Calculated properties

HSE06-D3(BJ)//r2SCAN+rVV10 with a ωB97M-V cluster correction gives the reaction SiCl3CH3(g) → SiCl2CH3* + Cl* (dissociative adsorption; SiCl2CH3 goes to the C atom and Cl to the Si atom) at two bonded surface atoms (bare Si and bare C) on otherwise H-covered 4H-SiC(11-20) (1.07 nm² cell) (remark: r2SCAN+rVV10 missed its lab check on barriers) an energy barrier relative to the adsorbed reactants of 0.51 eV, a saddle-point energy relative to the reactant asymptote of -0.26 eV, a reverse activation barrier E$_a$,r of 1.45 eV and an overall barrier E$_b$ (biggest climb from any state to a downstream state in the energy diagram) of 0.51 eV.
TASK on r2SCAN geometries gives cerium-doped Ga$_2$O$_3$ in the α (R-3c) phase (Ce on 3.12% of Ga sites, 1.3×10²¹ Ce atoms per cm³) (periodic dopants in charge state q = 0, undoped lattice parameters from r2SCAN, w/o SOC) (remark: the same calculation in HSE06 missed its lab check; dopant states pin the Fermi level, so the carrier count is an estimate) a c-axis electron conductivity mass of the pristine host under equivalent rigid-band n-type doping of 0.334 mₑ and a Drude effective mass transverse to the c axis of the dopant-free host with the same number of electrons in rigid bands of 0.322 mₑ.
ωB97M-V/SMD//B3LYP-D4 gives rupture of the B-N bond of the B(NH$_2$)$_2$-NHB(NH$_2$)$_2$ cluster model of BN by water, aqueous (associative mechanism, in pure water, 3 extra water molecules treated explicitly) (remark: this method missed its lab check) a ΔG‡(25 °C, largest rise from reactants or any earlier minimum) of 96.9 kJ mol⁻¹ and a lg(k/s⁻¹) per bond from Eyring theory in pure H2O at 25 °C of -4.2.
PBEsol + spin-orbit coupling + Landauer transport predicts that the bcc W Σ3 (112)[1$\bar{1}$0] coherent twin boundary with Sn at the boundary (substitutional at W site, 2.71 solute atoms/nm²) (remark: the same calculation in r2SCAN missed its lab check on pure metals' clean boundaries; may not be converged) has an increase in resistance-area product over the clean boundary of 0.57 fΩ m², an AR of 1.76 fΩ m², a mean electron reflectance of 57.9 % and a Landauer–Büttiker conductance per unit area of 0.3290 ×10¹⁵ S/m².
r2SCAN on HSE06 geometries gives a pair made of O-site N and Hf-site Sr in ferroelectric orthorhombic HfO$_2$ (charge 0, spin 1/2, on the O site with 3 Hf at a mean 2.10 Å, about C1 symmetry, nucleus: N with 1 O at 1.38 Å, 2 Hf at 2.16 to 2.17 Å and 1 Sr at 2.71 Å, part of the defect and with the most spin) (remark: the electron may be partly the host's own; in a test radical the isotropic part was over 25% off the all-electron value) a ¹⁴N Fermi contact hyperfine constant of 51.5 MHz and a ¹⁴N anisotropic hyperfine constant b (A∥ = a + 2b) of 39.6 MHz.
r2SCAN+rVV10 gives the etch step PF3(g) → F (on 1 Ti) + PF2 (on 1 O and 1 Ti) (PF3 breaking its P-F bond) on pristine tetragonal SrTiO$_3$(001) with TiO$_2$ termination (surface unit cell of 1.21 nm²) (remark: not checked against measurements) an activation barrier relative to the adsorbed state of 0.02 eV, a saddle-point energy relative to the separated reactants of -0.63 eV, a barrier height for the reverse reaction of 1.54 eV and a largest cumulative energy rise between any state and a later one on the reaction pathway of 0.02 eV.
r2SCAN gives an In atom (bonded to 6 O at 2.09 to 2.28 Å) in a-In-Ga-O (cation ratio In:Ga = 2:1) (undefected host, quenched structure no. 3) (remark: such values missed their lab check, which had only other elements; a learned potential made the glass) a ¹¹⁵In quadrupolar coupling constant C_Q of 131 MHz and a quadrupolar asymmetry parameter η$_Q$ of 0.71.
r2SCAN+rVV10 predicts that a gain peak (mostly the umbrella of CH3 bonded to N) in the infrared difference spectrum (after less before, reacting groups only, field normal to the surface, 20 cm-1 line width) of the step SiMe3(NMe2) → SiMe3* + NMe2* on bare Rh(111) (1.0 nm² cell) (remark: such values missed their lab check in r2SCAN+rVV10; the product may have lower forms) has a band position (harmonic approximation) of 1433 cm^-1.